Computed values

a (110)-oriented cubic BiRb₃ surface (film 12.6 angstroms in thickness) was studied in SevenNet-0 (machine-learned potential), where its γ_surf equals -0.01 J/m^2. Within EV93, a (11-20)-oriented Co₂PtTe₆ surface (space group P-31m) (film 10.0 angstroms in thickness) is found to have a calculated bandgap of 0.00 eV. Within DFT-r2SCAN, a C(N) center in HfN (space group P6₃/mmc) (1 of 16 replaced) is found to have a cell length a of 3.181 angstrom, a lattice parameter c of 10.66 angstrom, a doped-site bond distance d_avg, averaged over the 6 nearest neighbours of 2.256 angstrom and a change in average atomic volume of 0.461 %. A Va(K) (q = 0) center in KO₄S (space group P-1) (cell size N_atoms = 24) was studied in SCAN+rVV10, where its net spin magnetic moment per cell equals 1 μB and its max. atomic spin moment ms equals 0.385 μB. A Va(Te) (q = 0) center (8-fold site) in AlNi₆Te₂ (space group Cm) (vs. pure elements, 36 atoms/cell) was studied in MACE-MPA-0 (machine-learned potential), where its E_form equals 2.18 eV. A Va(S) (q = 0) center (next to 3 Sc and 3 Zr) in S₃Sc₂Zr (space group P6₃/mmc) (vs. pure elements, 36 atoms/cell) was studied in PET-OMat-S (machine-learned potential), where its E_form equals 3.06 eV. Sc2Pt8As (space group P4/mmm) was studied in DFT-PBEsol, where its near-Fermi-level density of states (DOS, window half-width ≈ 0.4 eV) equals 0.411 states/eV per atom. Within DFT-HSE06, BiCGeSc₄ (space group P2₁/m) is found to have a near-Fermi-level density of states (DOS, window half-width ≈ 0.4 eV) of 0.509 states/eV per atom. A Va(Hf) (q = 0) center (11-fold site) in Bi₂GaHf₆ (space group P-62m) (vs. pure elements, 27 atoms/cell) was studied in MACE-MPA-0 (machine-learned potential), where its E_form equals 1.68 eV. Within DFT-r2SCAN, a (101)-oriented AlMg₄Sn surface (space group P4/mmm) (film 11.6 angstroms in thickness) is found to have a calculated bandgap of 0.00 eV. An In(Zn) center (site 1 of 2) in AgGaZn₂ (space group R3m) (dopant: In, 5.56%) was studied in DFT-HSE06, where its near-Fermi-level density of states (DOS, window half-width ≈ 0.4 eV) equals 0.252 states/eV per atom. Within DFT (LDA), a 2D sheet of Br₆Ca₂Hg (space group C2/m) (3 monolayers) is found to have an effective mass of electrons of 0.43 m_e.